Simulation summary

Bi4HfZr3 (Pmmn, orthorhombic) by MS0 -> average DOS within approximately ±0.4 eV of the Fermi level 0.578 states/eV per atom
CsCl-type AlCo by PBEsol+SOC -> average DOS within approximately ±0.4 eV of the Fermi level 0.509 states/eV per atom
AuIn2Sn2Sb (R-3m), neutral Sn interstitial, 24-atom cell by HISS (remark: doubtful: the cells may differ in a second way, such as a distortion that only some of them made, so their differences needn't come from the stated change) -> average DOS within approximately ±0.4 eV of the Fermi level 0.359 states/eV per atom
C6Nb3V2W (Pm, monoclinic), Mo_Nb defect (site 3 of 3), 1-in-6 replacement by DFT-r2SCAN -> average DOS within approximately ±0.4 eV of the Fermi level 0.427 states/eV per atom
ZrV2WC2 (Pmma) by DFT-HSE06 -> average DOS within approximately ±0.4 eV of the Fermi level 0.336 states/eV per atom
Co6MgZn6 (C2/m, monoclinic), Rh_Co defect (site 1 of 2), 1-in-12 replacement by DFT-PBEsol -> average DOS within approximately ±0.4 eV of the Fermi level 0.819 states/eV per atom, spin polarization near the Fermi level -53.51 %, total magnetic moment per cell 14.49 μB, largest atomic spin magnetic moment 1.408 μB
TiZr2N (C2/m) by DFT-r2SCAN -> average DOS within approximately ±0.4 eV of the Fermi level 0.677 states/eV per atom
AgLa2Si2 (P4/mbm, tetragonal), neutral B_i defect, 30-atom supercell by DFT-PBEsol -> average DOS within approximately ±0.4 eV of the Fermi level 0.557 states/eV per atom